GGA-PBEsol gives Hf0.5Zr0.5O2 (Pca2₁) ((111) film at -2% biaxial strain, one quasi-random Hf16Zr16O64 cell, single domain, axis 1 the long one and 3 along the polarization as counted from fluorite) (remark: not checked against measurements) a d33,eff of a clamped film along the film normal of -3.06 pm/V.

LDA gives polar orthorhombic (Pca21) ZrO2 with Mg on 3.12% of the cation sites and compensating vacancies on 1.56% of the O sites ((001) film at -2% biaxial strain, one quasi-random Zr31MgO63 cell, single domain, axis 1 the long one and 3 along the polarization as counted from fluorite) (remark: not checked against measurements; functionals disagree widely) a d33,eff of a clamped film along the film normal of -2.30 pm/V.

LDA predicts that charge-compensated Al/Y co-doped polar orthorhombic Hf0.5Zr0.5O2 (Pca2_1) with Al on 6.25% and Y on 6.25% of cation sites and vacancies on 3.12% of O sites (stress-free, one quasi-random Hf14Zr14Al2Y2O62 cell, single domain, axis 1 the long one and 3 along the polarization as counted from fluorite) (remark: not checked against measurements) has a substrate-clamped piezoelectric response d33,f along c of -8.63 pm/V.

LDA predicts that polar orthorhombic (Pca21) Hf0.75Zr0.25O2 with Al on 12.5% of the cation sites and compensating vacancies on 3.12% of the O sites (stress-free, one quasi-random Hf21Zr7Al4O62 cell, single domain, axis 1 the long one and 3 along the polarization as counted from fluorite) (remark: not checked against measurements) has a substrate-clamped piezoelectric response d33,f along c of -6.80 pm/V.

GGA-PBEsol gives wurtzite AlN with 8.33% B on the cation sublattice ((0001) film at +1% biaxial strain, one quasi-random Al44B4N48 cell, single domain) (remark: the same calculation in r2SCAN+rVV10 missed its lab check) a d33,eff of a clamped film along the film normal of 5.15 pm/V.

r2SCAN+rVV10 gives polar orthorhombic (Pca21) ZrO2 with Mg on 6.25% of the cation sites and compensating vacancies on 3.12% of the O sites ((111) film at 0% biaxial strain, one quasi-random Zr30Mg2O62 cell, single domain, axis 1 the long one and 3 along the polarization as counted from fluorite) (remark: not checked against measurements) a d33,eff of a clamped film along the film normal of 2.78 pm/V.

GGA-PBEsol gives wurtzite AlN with 33.3% Y on the cation sublattice ((0001) film at -1% biaxial strain, one quasi-random Al32Y16N48 cell, single domain) (remark: the same calculation in r2SCAN+rVV10 missed its lab check) a d33,eff of a clamped film along the film normal of 9.08 pm/V.

r2SCAN+rVV10 predicts that wurtzite GaN with 8.33% La on the cation sublattice ((0001) film at -3% biaxial strain, one quasi-random Ga44La4N48 cell, single domain) (remark: this method missed its lab check) has a d33,eff of a clamped film along the film normal of 1.38 pm/V.

r²SCAN gives Sc-doped polar orthorhombic HfO2 (Pca2₁) with Sc on 12.5% of cation sites and charge-compensating vacancies on 3.12% of O sites ((111) film at +2% biaxial strain, one quasi-random Hf28Sc4O62 cell, single domain, axis 1 the long one and 3 along the polarization as counted from fluorite) (remark: not checked against measurements) a d33,eff of a clamped film along the film normal of 0.19 pm/V.

r2SCAN+rVV10 predicts that polar orthorhombic (Pca21) ZrO2 with Gd on 6.25% of the cation sites and compensating vacancies on 1.56% of the O sites ((001) film at +2% biaxial strain, one quasi-random Zr30Gd2O63 cell, single domain, axis 1 the long one and 3 along the polarization as counted from fluorite) (remark: not checked against measurements) has a d33,eff of a clamped film along the film normal of -5.55 pm/V.

r2SCAN+rVV10 gives wurtzite AlN with 50% Sc on the cation sublattice ((0001) film at +1% biaxial strain, one quasi-random Al24Sc24N48 cell, single domain) (remark: not checked against measurements) a d33,eff of a clamped film along the film normal of 38.12 pm/V.

GGA-PBEsol predicts that Dy-doped polar orthorhombic Hf0.5Zr0.5O2 (Pca2₁) with Dy on 18.8% of cation sites and charge-compensating vacancies on 4.69% of O sites (stress-free, one quasi-random Hf13Zr13Dy6O61 cell, single domain, axis 1 the long one and 3 along the polarization as counted from fluorite) (remark: not checked against measurements; the polar phase is strongly distorted; a more distorted form of the stress-free polar phase is lower; functionals disagree widely) has a substrate-clamped piezoelectric response d33,f along c of -0.72 pm/V.

r2SCAN+rVV10 predicts that Ga-doped polar orthorhombic Hf0.5Zr0.5O2 (Pca2₁) with Ga on 6.25% of cation sites and charge-compensating vacancies on 1.56% of O sites ((001) film at +1% biaxial strain, one quasi-random Hf15Zr15Ga2O63 cell, single domain, axis 1 the long one and 3 along the polarization as counted from fluorite) (remark: not checked against measurements) has a d33,eff of a clamped film along the film normal of -4.08 pm/V.

r2SCAN+rVV10 predicts that Er-doped polar orthorhombic HfO2 (Pca2₁) with Er on 6.25% of cation sites and charge-compensating vacancies on 1.56% of O sites ((111) film at -2% biaxial strain, one quasi-random Hf30Er2O63 cell, single domain, axis 1 the long one and 3 along the polarization as counted from fluorite) (remark: not checked against measurements) has a d33,eff of a clamped film along the film normal of -2.81 pm/V.

r2SCAN+rVV10 gives Si-substituted wurtzite Al0.75Sc0.25N (cation-site fraction 6.25%) with compensating cation vacancies (cation-site fraction 2.08%) ((0001) film at 0% biaxial strain, one quasi-random Al32Sc12Si3N48 cell, single domain) (remark: this method missed its lab check) a d33,eff of a clamped film along the film normal of 9.25 pm/V.

r²SCAN predicts that HfO2 (Pca2₁) ((001) film at -3% biaxial strain, single domain, axis 1 the long one and 3 along the polarization as counted from fluorite) (remark: not checked against measurements) has a d33,eff of a clamped film along the film normal of -0.70 pm/V.

LDA gives polar orthorhombic (Pca21) Hf0.5Zr0.5O2 with Ti on 6.25% of the cation sites ((001) film at -1% biaxial strain, one quasi-random Hf15Zr15Ti2O64 cell, single domain, axis 1 the long one and 3 along the polarization as counted from fluorite) (remark: not checked against measurements) a d33,eff of a clamped film along the film normal of -3.32 pm/V.

LDA gives polar orthorhombic HfO2 (S.G. 29, Pca21), 3.12% O site vacancies, uncompensated ((111) film at 0% biaxial strain, Hf32O62 cell, single domain, axis 1 the long one and 3 along the polarization as counted from fluorite) (remark: not checked against measurements) a d33,eff of a clamped film along the film normal of -1.45 pm/V.

r²SCAN gives wurtzite AlN co-doped with Zn (8.33% of cation sites) and Hf (8.33% of cation sites) ((0001) film at -3% biaxial strain, one quasi-random Al40Zn4Hf4N48 cell, single domain) (remark: the same calculation in r2SCAN+rVV10 missed its lab check) a d33,eff of a clamped film along the film normal of 2.97 pm/V.

GGA-PBEsol gives Gd-doped polar orthorhombic Hf0.5Zr0.5O2 (Pca2₁) with Gd on 6.25% of cation sites and charge-compensating vacancies on 1.56% of O sites ((111) film at -2% biaxial strain, one quasi-random Hf15Zr15Gd2O63 cell, single domain, axis 1 the long one and 3 along the polarization as counted from fluorite) (remark: not checked against measurements) a d33,eff of a clamped film along the film normal of -3.72 pm/V.

GGA-PBEsol gives polar orthorhombic (Pca21) ZrO2 with Ca on 3.12% of the cation sites and compensating vacancies on 1.56% of the O sites ((001) film at -3% biaxial strain, one quasi-random Zr31CaO63 cell, single domain, axis 1 the long one and 3 along the polarization as counted from fluorite) (remark: not checked against measurements; functionals disagree widely) a d33,eff of a clamped film along the film normal of -1.06 pm/V.

LDA gives wurtzite Al0.67Sc0.33N with 8.33% Y on the cation sublattice ((0001) film at -1% biaxial strain, one quasi-random Al28Sc16Y4N48 cell, single domain) (remark: the same calculation in r2SCAN+rVV10 missed its lab check) a d33,eff of a clamped film along the film normal of 12.96 pm/V.

GGA-PBEsol gives Mg-doped polar orthorhombic HfO2 (Pca2₁) with Mg on 3.12% of cation sites and charge-compensating vacancies on 1.56% of O sites ((111) film at +3% biaxial strain, one quasi-random Hf31MgO63 cell, single domain, axis 1 the long one and 3 along the polarization as counted from fluorite) (remark: not checked against measurements; functionals disagree widely) a d33,eff of a clamped film along the film normal of 4.16 pm/V.

GGA-PBEsol predicts that wurtzite Al0.75Sc0.25N with 16.7% Ga on the cation sublattice ((0001) film at +2% biaxial strain, one quasi-random Al28Sc12Ga8N48 cell, single domain) (remark: the same calculation in r2SCAN+rVV10 missed its lab check) has a d33,eff of a clamped film along the film normal of 14.30 pm/V.